First-principles data

DFT (PBEsol) predicts that Si-doped Pbcn HfO2 (6.25 cat.% Si) (unstressed, disorder represented by a single Hf30Si2O64 quasirandom cell) (remark: not checked against measurements) has an energy referenced to the polar Pca21 structure of 23.7 meV per formula unit. r2SCAN+rVV10 gives tetragonal (P42/nmc) HfO2 co-doped with 12.5 at.% Y and 12.5 at.% Ta (cation basis) (unstressed, disorder represented by a single Hf24Y4Ta4O64 quasirandom cell) (remark: this method missed its lab check) an energy referenced to the polar Pca21 structure of 20.2 meV per formula unit. DFT (PBEsol) gives antipolar orthorhombic (Pbca) HfO2 with Ga on 18.8% of the cation sites and compensating vacancies on 4.69% of the O sites (stress-free, one quasi-random Hf26Ga6O61 cell) (remark: not checked against measurements) an energy referenced to the polar Pca21 structure of -7.8 meV per formula unit. r2SCAN meta-GGA predicts that Zn-substituted m-phase HfO2 (P21/c) with a Zn cation fraction of 9.38% and a compensating O-vacancy fraction of 4.69% (unstressed, disorder represented by a single Hf29Zn3O61 quasirandom cell) (remark: not checked against measurements) has an energy referenced to the polar Pca21 structure of -46.1 meV per formula unit. DFT (PBEsol) gives La,F-codoped t-HfO2 (P42/nmc) with 3.12% La on the cation sublattice and 1.56% F on the anion sublattice (unstressed, disorder represented by a single Hf31LaO63F quasirandom cell) (remark: the same calculation in r2SCAN+rVV10 missed its lab check) an energy referenced to the polar Pca21 structure of 65.5 meV per formula unit. r2SCAN+rVV10 gives aluminum and cerium co-doped monoclinic Hf0.5Zr0.5O2 (P21/c) on 6.25% and 3.12% of cation sites respectively, with 1.56% of O sites vacant for charge compensation (unstressed, disorder represented by a single Zr15Hf14Al2CeO63 quasirandom cell) (remark: not checked against measurements) an energy referenced to the polar Pca21 structure of -28.3 meV per formula unit. r2SCAN+rVV10 predicts that tetragonal HfO2 (P42/nmc) with cation sites 3.12% occupied by Si and O sites 1.56% vacant, uncompensated (unstressed, disorder represented by a single Hf31SiO63 quasirandom cell) (remark: this method missed its lab check) has an energy referenced to the polar Pca21 structure of 38.7 meV per formula unit. r2SCAN meta-GGA gives Nd-substituted m-phase Hf0.5Zr0.5O2 (P21/c) with a Nd cation fraction of 18.8% and a compensating O-vacancy fraction of 4.69% (unstressed, disorder represented by a single Hf13Zr13Nd6O61 quasirandom cell) (remark: not checked against measurements; the polar phase is strongly distorted; a more distorted form of the stress-free monoclinic phase is lower) an energy referenced to the polar Pca21 structure of 29.1 meV per formula unit. DFT (PBEsol) predicts that tetragonal HfO2 (P42/nmc) whose cation sites are 3.12% Y and 3.12% Gd and whose O sites are 1.56% vacant for charge compensation (unstressed, disorder represented by a single Hf30YGdO63 quasirandom cell) (remark: the same calculation in r2SCAN+rVV10 missed its lab check) has an energy referenced to the polar Pca21 structure of 37.7 meV per formula unit. DFT-LDA predicts that antipolar HfO2 (orthorhombic, Pbca, No. 61) with site occupancies of 3.12% Y (cation) and 1.56% F (anion) (unstressed, disorder represented by a single Hf31YO63F quasirandom cell) (remark: not checked against measurements) has an energy referenced to the polar Pca21 structure of -17.1 meV per formula unit. r2SCAN meta-GGA predicts that Ge-doped t-ZrO2 (P42/nmc, 12.5% cation substitution, dopants clustered on adjacent sites) (supercell of Zr28Ge4O64, σ_ij = 0 for all components) (remark: the same calculation in r2SCAN+rVV10 missed its lab check) has an energy referenced to the polar Pca21 structure of -2.9 meV per formula unit. r2SCAN+rVV10 gives Mn-substituted m-phase Hf0.5Zr0.5O2 (P21/c) with a Mn cation fraction of 6.25% and a compensating O-vacancy fraction of 3.12% (unstressed, disorder represented by a single Hf15Zr15Mn2O62 quasirandom cell) (remark: not checked against measurements) an energy referenced to the polar Pca21 structure of -36.8 meV per formula unit. DFT (PBEsol) predicts that tetragonal ZrO2 (P42/nmc) whose cation sites are 6.25% Al and 3.12% Ce and whose O sites are 1.56% vacant for charge compensation (unstressed, disorder represented by a single Zr29Al2CeO63 quasirandom cell) (remark: the same calculation in r2SCAN+rVV10 missed its lab check) has an energy referenced to the polar Pca21 structure of -25.6 meV per formula unit. DFT (PBEsol) gives ZrO2 in the tetragonal P42/nmc structure with Sc replacing 12.5% of the cations, charge-balanced by vacancies on 3.12% of the O sites (unstressed, disorder represented by a single Zr28Sc4O62 quasirandom cell) (remark: the same calculation in r2SCAN+rVV10 missed its lab check; the polar phase is strongly distorted) an energy referenced to the polar Pca21 structure of -11.8 meV per formula unit. HSE06 on r2SCAN+rVV10 geometries predicts that non-polar orthorhombic (Pbcn) Hf0.5Zr0.5O2 with Lu on 6.25% of the cation sites and compensating vacancies on 1.56% of the O sites (stress-free, one quasi-random Hf15Zr15Lu2O63 cell) (remark: not checked against measurements) has an energy referenced to the polar Pca21 structure of 55.9 meV per formula unit. DFT (PBEsol) predicts that calcium-doped HfO2, antipolar orthorhombic phase (Pbca), 6.25% of cation sites doped, 3.12% of oxygen sites vacant as compensation (unstressed, disorder represented by a single Hf30Ca2O62 quasirandom cell) (remark: not checked against measurements) has an energy referenced to the polar Pca21 structure of -17.3 meV per formula unit.